Calculations on a Bi<sub>Sn</sub> center (site 2 of 3) in ordered Sn<sub>0.5</sub>Ge<sub>0.5</sub>Te (space group #5) (1 of 9 replaced) with MACE-MPA-0 (machine-learned potential) yield a substitution energy of 0.3 eV.
Calculations on Ag substituting for Ir (site 1 of 3) in La2ScIr4Sb3 (space group C222) (1 in 12) with r2SCAN yield a substitution energy of 0.7 eV.
With r²SCAN+rVV10, we obtain for a Fe<sub>Ta</sub> center in 2H-tantalum diselenide (1 of 8 replaced) a substitution energy of 2.1 eV.
With PBEsol, we obtain for a Si<sub>P</sub> center in Al<sub>4</sub>GaP<sub>4</sub>As (space group #82) (1 of 16 replaced) a substitution energy of 2.4 eV.
With PBEsol+D3(BJ), we obtain for a Sb<sub>Ge</sub> center (next to 2 C and 2 Ge) in Ge<sub>4</sub>SiC (space group #119) (1 of 20 replaced) (remark: doubtful: it includes the strain energy of another functional's geometry) a substitution energy of 0.7 eV.
With HSE06, we obtain for a Ge<sub>In</sub> center (site 2 of 4) in In<sub>4</sub>HgP<sub>4</sub>S (space group #160) (1 of 16 replaced) a substitution energy of 1.4 eV.
With LDA, we obtain for a Lu<sub>Mo</sub> center in D019 Ir<sub>3</sub>Mo (1 of 6 replaced) (remark: doubtful: it includes the strain energy of another functional's geometry) a substitution energy of -1.0 eV.
With LDA, we obtain for an Al<sub>Hg</sub> center in mercury tungstate (space group #15) (1 of 4 replaced) (remark: doubtful: it includes the strain energy of another functional's geometry) a substitution energy of -4.0 eV.